First-principles data

[G₀W₀@r²SCAN] Li2SrS2 [P-3m1, no. 164]: one-shot GW band gap = 5.24 eV
[G₀W₀@r²SCAN] CsGa(SeO4)2 [C2/m, no. 12]: one-shot GW band gap = 6.47 eV
[G₀W₀@r²SCAN] BiAlHf2Ti4O16 [P2/c, no. 13]: one-shot GW band gap = 3.42 eV
[G₀W₀@r²SCAN] Cd6Zn(SH)S6Cl [Pmn2_1, no. 31]: one-shot GW band gap = 2.73 eV